- hexagonal Zr3Ti3Ge2As (P-62m, no. 189), biaxially strained by +1% in the (0001) plane: PBEsol volume 17.7 Å³ per atom
- tetragonal HfZrSi (P4/nmm, no. 129), keeping the HfTiSi lattice: HSE06 density of states within about 0.2 eV of the Fermi level 0.383 states/eV per atom
- monoclinic CaZrHf2O7 (C2, no. 5): r2SCAN density 5.889 g/cm³, mean distance to the nearest neighbour 2.000 Å, lattice constant a 6.846 Å, lattice constant b 9.189 Å, lattice constant c 5.452 Å, β of the conventional cell 99.22 °
- Ba2P (Fm-3m): PBEsol formation energy -0.86 eV per atom
- orthorhombic CaSn2Se3 (Immm, no. 71), +2.25% [001]/[010] shear strain: r2SCAN+D3(BJ) (remark: doubtful: the cell may not be fully relaxed) mean electronic relative permittivity 15.80
- Fe4Al3Si (P4/mmm): PET-OMat-S (machine-learned potential) (remark: without LO-TO splitting) highest zone-center phonon 364 cm⁻¹
- monoclinic InGa3Al2Sb6 (Cm, no. 8): MACE-MPA-0 (machine-learned potential) longitudinal speed of sound in a polycrystal 4.013 km/s, transverse speed of sound in a polycrystal 2.186 km/s, elastic Debye temperature 231.5 K
- Cd3Hg3Se2S4 (Cm): r2SCAN lowest optical phonon at the zone centre (negative if imaginary) 23.24 cm⁻¹
- rhombohedral GdYIr3Ga (R3m, no. 160): r2SCAN bulk modulus 173 GPa
- trigonal Ta3NbVN5 (P3m1, no. 156): HSE06 volume 10.2 Å³ per atom
- orthorhombic Au2AgSn3In2 (C222, no. 21), keeping the Au2Ni3AgIn2 lattice: HSE06 computed band gap 0.00 eV
- tetragonal Mo2RuCu (P4mm, no. 99): LDA density of states within about 0.2 eV of the Fermi level 1.039 states/eV per atom, mean Fermi velocity 2.540 10⁵ m/s
- tetragonal Ba2Sr2P2O (I4/mmm, no. 139): mBEEF hole mass (harmonic mean over directions) 0.426 m_e
- rhombohedral NaScTe2 (R-3m, no. 166): PET-OMat-S (machine-learned potential) bulk modulus 32 GPa
- rhombohedral RhCu (R-3m, no. 166), keeping the PtCu lattice: PBEsol+DMFT computed band gap 0.00 eV
- monoclinic Au3Sn6BiSb2 (C2/m, no. 12), ε_[001] = +0.75%, uniaxial: r2SCAN+SOC density of states within about 0.4 eV of the Fermi level 0.436 states/eV per atom
- hexagonal TaAuAl (P-62m, no. 189): PBEsol formation energy -0.12 eV per atom
- orthorhombic Ca2PSb2 (Immm, no. 71): HSE06 formation energy -0.76 eV per atom
- tetragonal K2AlH5 (P4/mmm, no. 123): SevenNet-0 (machine-learned potential) lowest optical phonon at the zone centre (negative if imaginary) 84.31 cm⁻¹
- tetragonal ScRu2P2 (I4/mmm, no. 139): HSE06 computed band gap 0.00 eV
- chalcopyrite AgAlSe2, uniaxial ε_[100] = +2%, ε_⊥ = 0: r2SCAN (remark: without LO-TO splitting) highest zone-center phonon 354 cm⁻¹
- Ag3VSe4 (P-43m): r2SCAN lattice constant a 6.162 Å, density 4.901 g/cm³, mean distance to the nearest neighbour 2.457 Å
- monoclinic HfS2 (C2/m, no. 12): r2SCAN+D3(BJ) lattice constant a 6.288 Å, lattice constant b 3.632 Å, lattice constant c 12.06 Å, density 5.941 g/cm³, mean distance to the nearest neighbour 2.540 Å, mean distance from Hf to its 6 nearest neighbours 2.540 Å; vs lab value: HfS2 (P-3m1): density 6.03 g/cm³
- cubic CdLaYAl (F-43m, no. 216): HSE06 bulk modulus 56 GPa